Computed values

1. LiAg4Br5 (space group I4/m): HSE06 formation energy -0.75 eV per atom
2. SiCN2 (space group Pmn21), +2% isotropic strain within the (001) plane: mTASK computed smallest direct gap 2.763 eV
3. YBiO2I2 (space group P4mm), +3% isotropic strain within the (001) plane: GW (G₀W₀@r²SCAN) computed band gap 2.98 eV
4. Al3BP4 (space group Cm): r2SCAN density 2.462 g/cm³, mean distance to the nearest neighbour 2.185 Å, lattice constant a 13.79 Å, lattice constant b 3.683 Å, lattice constant c 6.448 Å, β of the conventional cell 117.3 °
5. KLaSeTe (space group R3m): r2SCAN volume 35.7 Å³ per atom
6. Ti3Cu (space group I4/mmm): HSE06 (remark: doubtful: it includes the strain energy of another functional's geometry) formation energy 0.11 eV per atom
7. Mg3ZnO4 (space group Pm-3m), +2% biaxial strain in the (001) plane: r2SCAN energy relative to the unstrained cell 6.958 meV/atom, mean in-plane stress, positive in tension 5.798 GPa
8. Sc2AlN3 (space group I4/mmm), +1% isotropic strain within the (001) plane: r2SCAN energy relative to the unstrained cell 2.494 meV/atom, mean in-plane stress, positive in tension 3.985 GPa
9. Rb2InBiBr5Cl (space group P1): HSE06 volume 40.5 Å³ per atom
10. Zr2BiSb (space group R3m), -2.25% [0001] uniaxial strain: PBEsol lowest optical phonon at the zone centre (negative if imaginary) 109.2 cm⁻¹
11. NbW (space group Cmmm): WC density of states within about 0.2 eV of the Fermi level 0.643 states/eV per atom, mean Fermi velocity 7.341 10⁵ m/s
12. Cd3Zn3S5Se (space group P3m1), fixed Mg3Zn3S5Se cell: r²SCAN+D3(BJ) computed smallest direct gap 1.905 eV
13. Ga3AlAs3N (space group Pmm2), on the lattice of Ga3AlP3N: HSE06 (remark: without LO-TO splitting) highest zone-center phonon frequency 575 cm⁻¹
14. Sn2Cd3SeTe4 (space group R-3m): r²SCAN+rVV10 volume 28.1 Å³ per atom
15. AuInSn2 (space group P4mm): PBEsol density of states within about 0.2 eV of the Fermi level 0.427 states/eV per atom, shear modulus (Hill average) 9.38 GPa, Young's modulus (Hill average) 26.88 GPa, elastic constant C11 74.02 GPa, elastic constant C12 59.31 GPa, elastic constant C13 62.73 GPa
16. CaAu4Sb2 (space group R-3m): r2SCAN density 11.20 g/cm³, mean distance to the nearest neighbour 2.796 Å, lattice constant a 4.694 Å, lattice constant c 24.98 Å, mean distance from the Au site to its first shell of neighbours 3.192 Å
17. Ga2AlP3 (space group I-4m2), +1% isotropic strain within the (001) plane: r2SCAN volume 20.5 Å³ per atom
18. Sc2CoIn (space group P4/mmm): HSE06 lowest optical phonon at the zone centre (negative if imaginary) 121.8 cm⁻¹
19. W3NbSi8 (space group P4/mmm): r2SCAN density 8.788 g/cm³, mean distance to the nearest neighbour 2.611 Å, lattice constant a 3.221 Å, lattice constant c 15.83 Å, mean distance from the Nb site to its 10 nearest neighbours 2.666 Å
20. CsYSeTe (space group R3m): r²SCAN+D3(BJ)-ATM+SOC mean electron effective mass 0.47 electron masses
21. Ba4NaCuO6 (space group C2/m): PBEsol (remark: doubtful) hole mass (harmonic mean over directions) 1.161 m_e
22. Pt6Ge2S (space group P-62m): r2SCAN density of states within about 0.2 eV of the Fermi level 0.304 states/eV per atom
23. GaPSSe3 (space group P1): LDA formation energy -0.31 eV per atom
24. Sc4RuAg3 (space group P4/mmm): PBEsol bulk modulus 103 GPa
25. NaAg3ZrSe4 (space group P-43m): HSE06 elastic constant C44 8.37 GPa, Poisson's ratio (Hill average) 0.330, longitudinal speed of sound in a polycrystal 2.989 km/s, transverse speed of sound in a polycrystal 1.505 km/s, elastic Debye temperature 164.5 K
26. L12 TiAl3 (space group Pm-3m): PET-MAD-S 1.6 (machine-learned potential) (remark: without LO-TO splitting) highest zone-center phonon frequency 361 cm⁻¹
27. cubic LaFeO3: PET-OMat-S (machine-learned potential) lowest optical phonon at the zone centre (negative if imaginary) -86.05 cm⁻¹
28. ZrPt2S2Te4 (space group P3m1), under 0.5 GPa: r²SCAN+rVV10 lowest optical phonon at the zone centre (negative if imaginary) 26.62 cm⁻¹
29. V2In (space group I4/mmm): HSEsol lowest optical phonon at the zone centre (negative if imaginary) 170.2 cm⁻¹
30. Sr3Al2As3P (space group C2), +1.2% [100] uniaxial strain: HSE06 lowest optical phonon at the zone centre (negative if imaginary) 58.20 cm⁻¹
31. RuPd (space group R-3m): PBEsol density of states within about 0.2 eV of the Fermi level 1.375 states/eV per atom, mean Fermi velocity 3.972 10⁵ m/s, Drude plasma energy (mean over directions) 7.560 eV, Drude plasma energy (in the basal plane) 7.491 eV, Drude plasma energy (along c) 7.696 eV, resistivity times mean free path, ρλ (mean over directions) 4.699 10⁻¹⁶ Ω m²
32. ordered In0.4Ga0.6P0.6As0.4 (space group R3m), +0.5% isotropic strain within the (11-20) plane: r2SCAN lattice constant a 4.051 Å, lattice constant c 50.00 Å, density 4.797 g/cm³, mean distance to the nearest neighbour 2.435 Å, shortest distance from As to its first shell of neighbours 2.445 Å, longest distance from As to its first shell of neighbours 2.647 Å